With PBEsol, we obtain for Nb2Cr2CN (P4mm, No. 99) (-1.5% biaxial strain in the (001) plane) a volume of 10.9 Å^3/atom. Calculations on Mo2Fe2N (P4/mmm, No. 123) with PBEsol yield a total magnetic moment per atom of 0.19 Bohr magnetons per atom. Calculations on a sheet of VNi3Te8 with r2SCAN (remark: not the ground state) yield a total magnetic moment per atom of 0.16 Bohr magnetons per atom. With r2SCAN, we obtain for Y2AgO4 (I4/mmm, No. 139) (remark: doubtful: it includes the strain energy of another functional's geometry) a heat of formation of -2.71 eV per atom. Calculations on SrAl2TiO6 (P4/mmm) (on the lattice of SrAl2ZrO6) with PBE yield a mean NN distance of 1.989 Å and a mean Ti-site bond distance (CN = 12) of 2.509 Å. Calculations on ordered Co2Hf0.5Zr0.5Si2 (C2/m, No. 12) (+1% biaxial strain in the (010) plane) with r2SCAN yield an electronic DOS in a window of about ±0.2 eV centered on the Fermi energy of 0.431 states/eV per atom, a strain-induced change in total energy of 3.105 meV/atom and an average in-plane stress (tensile positive) of 3.702 GPa. Calculations on BeZn2S2Se (P3m1, No. 156) with PBE yield a calculated band gap of 1.86 eV. With PBE, we obtain for ordered Ga0.5Al1.5O3 (R3, No. 146) (remark: doubtful: it includes the strain energy of another functional's geometry) a heat of formation of -2.65 eV per atom. With PET-OMAD-S (machine-learned potential), we obtain for Sn4SSe2Te (C2/m) (remark: without LO-TO splitting) a highest phonon wavenumber at q = 0 (without LO–TO splitting) of 167 cm⁻¹. With PBE, we obtain for CsCl-type TlI (Pm-3m) a relative permittivity εr (electronic contribution, averaged over directions) of 6.590. In the lab, TlI (Cmcm) shows an electronic permittivity of 7.7 (square of refractive index, labelled sodium D line). With PBEsol, we obtain for Ce2NbVO8 (I-4) a heat of formation of -3.03 eV per atom. With PBE, we obtain for cubic BaZrO3 (at 3 GPa) (remark: doubtful) a total (electronic + ionic) dielectric constant of 68.3. When BaZrO3 (Pm-3m) at ambient pressure is measured, the static permittivity is 43 (ceramic, at 1 MHz).